Computed values

gas-phase ion-pair formation e⁻ + Ta(NtBu)H3 → Ta(NtBu)H2⁺ + H⁻ + e⁻ by ωB97M-V//ωB97X-D3(BJ) (remark: not checked against measurements) => thermochemical threshold Eth(0 K) 9.64 eV
gas-phase dissociative electron attachment e⁻ + AlMe3(NCMe) → AlMe2(NCMe)⁻ + CH3, NCMe: acetonitrile by CCSD(T)//ωB97X-D3(BJ) (remark: not checked against measurements) => thermochemical threshold Eth(0 K) 2.65 eV
gas-phase dissociative electron attachment e⁻ + BCl(OMe) → B(OMe) + Cl⁻ by B2GP-PLYP-D3(BJ)//ωB97X-D3(BJ) (remark: not checked against measurements) => thermochemical threshold Eth(0 K) -0.35 eV
gas-phase dissociative electron attachment e⁻ + SiH2(NHtBu) → SiH(NHtBu) + H⁻ by CCSD(T)//ωB97X-D3(BJ) (remark: not checked against measurements) => thermochemical threshold Eth(0 K) 1.38 eV
gas-phase dissociative electron attachment e⁻ + GaMe2(OH) → GaMe2⁻ + OH by B2GP-PLYP-D3(BJ)//ωB97X-D3(BJ) (remark: not checked against measurements) => thermochemical threshold Eth(0 K) 3.75 eV
the gas-phase dissociative electron attachment e⁻ + InCl2(OEt) → InCl2 + OEt⁻ by CCSD(T)//ωB97X-D3(BJ) (remark: not checked against measurements) => thermochemical threshold Eth(0 K) 1.38 eV
gas-phase dissociative ionization e⁻ + C2F5CH=CH2 → CH2CHCF2 + CF3⁺ + 2 e⁻, parent molecule: 3,3,4,4,4-pentafluoro-1-butene by B2GP-PLYP-D3(BJ)//ωB97X-D3(BJ) (remark: this method's mean absolute error is over its lab check's limit) => thermochemical threshold Eth(0 K) 12.57 eV
the gas-phase ion-pair formation e⁻ + BH2(NCO) → BH(NCO)⁺ + H⁻ + e⁻ by CCSD(T)//ωB97X-D3(BJ) (remark: not checked against measurements) => thermochemical threshold Eth(0 K) 10.60 eV
the gas-phase dissociative electron attachment e⁻ + SiH(NH2) → Si(NH2)⁻ + H by r²SCAN-D4//ωB97X-D3(BJ) (remark: not checked against measurements; a ground state's spin is unsure) => thermochemical threshold Eth(0 K) 2.89 eV
dissociative electron attachment to gas-phase InH2(OH) producing InH2⁻ and OH by r²SCAN-D4//ωB97X-D3(BJ) (remark: not checked against measurements) => thermochemical threshold Eth(0 K) 2.50 eV
F⁺ fragment ion production via e⁻ + BrF3 → BrF2 + F⁺ + 2e⁻ in the gas phase by B2GP-PLYP-D3(BJ)//ωB97X-D3(BJ) (remark: not checked against measurements) => thermochemical threshold Eth(0 K) 19.61 eV
the gas-phase dissociative ionization e⁻ + WF3(NH2) → WF3 + NH2⁺ + 2 e⁻ by ωB97M-V//ωB97X-D3(BJ) (remark: not checked against measurements; a ground state's spin is unsure) => thermochemical threshold Eth(0 K) 14.91 eV
I⁻ formation from gaseous CrI2 by electron-induced ion-pair dissociation, leaving CrI⁺ by B2GP-PLYP-D3(BJ)//ωB97X-D3(BJ) (remark: not checked against measurements) => thermochemical threshold Eth(0 K) 7.49 eV
EI fragmentation RhF + e⁻ → F⁺ + Rh + 2e⁻ in the gas phase by r²SCAN-D4//ωB97X-D3(BJ) (remark: not checked against measurements; an electronic state is unsure; a ground state's spin is unsure; an atom's spin-orbit lowering may be too small) => thermochemical threshold Eth(0 K) 21.56 eV
gas-phase DEA reaction GaBr2I + e⁻ → GaBrI + Br⁻ by ωB97M-V//ωB97X-D3(BJ) (remark: not checked against measurements) => thermochemical threshold Eth(0 K) 0.13 eV
the gas-phase dissociative electron attachment e⁻ + NiCp(OH) → NiCp⁻ + OH by PBE0-D3(BJ)//ωB97X-D3(BJ) (remark: not checked against measurements; a ground state's spin is unsure) => thermochemical threshold Eth(0 K) 3.27 eV
gas-phase dissociative electron attachment e⁻ + TaCl(OMe) → Ta(OMe) + Cl⁻ by PBE0-D3(BJ)//ωB97X-D3(BJ) (remark: not checked against measurements; a ground state's spin is unsure) => thermochemical threshold Eth(0 K) 1.90 eV
gas-phase ion-pair formation e⁻ + Mo(C4H6)(CO)2 → Mo(CO)2⁻ + 1,3-C4H6⁺ + e⁻, ligand: butadiene by PBE0-D3(BJ)//ωB97X-D3(BJ) (remark: not checked against measurements) => thermochemical threshold Eth(0 K) 10.45 eV
polar dissociation of an isolated Mo(C2H4)(CO)3 molecule to Mo(C2H4)(CO)2⁻ and CO⁺ by electron impact by r²SCAN-D4//ωB97X-D3(BJ) (remark: not checked against measurements) => thermochemical threshold Eth(0 K) 14.83 eV
the gas-phase dissociative ionization e⁻ + TiF4(C2H4) → TiF4⁺ + C2H4 + 2 e⁻ by PBE0-D3(BJ)//ωB97X-D3(BJ) (remark: not checked against measurements) => thermochemical threshold Eth(0 K) 14.45 eV
gas-phase dissociative electron attachment e⁻ + GaMe2(OtBu) → GaMe2 + OtBu⁻ by B2GP-PLYP-D3(BJ)//ωB97X-D3(BJ) (remark: not checked against measurements) => thermochemical threshold Eth(0 K) 2.41 eV
gas-phase dissociative ionization e⁻ + Hf(NMe2)2(OH) → Hf(NMe2)2⁺ + OH + 2 e⁻ by PBE0-D3(BJ)//ωB97X-D3(BJ) (remark: not checked against measurements) => thermochemical threshold Eth(0 K) 11.05 eV
the gas-phase dissociative electron attachment e⁻ + GaCl2(OCH2CF3) → GaCl2 + OCH2CF3⁻ by r²SCAN-D4//ωB97X-D3(BJ) (remark: not checked against measurements) => thermochemical threshold Eth(0 K) 1.20 eV
gas-phase dissociative ionization e⁻ + RhCp(CO)(PH3) → RhCp(PH3) + CO⁺ + 2 e⁻ by ωB97M-V//ωB97X-D3(BJ) (remark: not checked against measurements; a ground state's spin is unsure) => thermochemical threshold Eth(0 K) 16.41 eV